First-principles data

[r²SCAN with spin–orbit coupling] W₃MoTe₂Se₆ (space group P6̄m2) (remark: The undoped crystal's own electrons and holes change the coefficient by 10 μV/K or more up to 10¹⁸ per cm³ at 600 K and up to 10¹⁹ at 900 K, and the second set's often at heavier doping and lower temperature too. Those values, of which some even have their sign reversed, hang on the gap, and on giving electrons and holes the same relaxation time. r2SCAN usually makes a gap too narrow. HSE06 gives these bands a gap of 1.08 eV): Seebeck coefficient along a at zero doping and T = 600 K = -299 μV K⁻¹, Seebeck coefficient along a at zero doping and T = 900 K = -251 μV K⁻¹
[HSE06 with spin–orbit coupling] SrSnSeS (space group Pmm2): intrinsic Seebeck coefficient at 300 K = 186 μV K⁻¹, intrinsic Seebeck coefficient at 600 K = 119 μV K⁻¹, intrinsic Seebeck coefficient at 900 K = 96 μV K⁻¹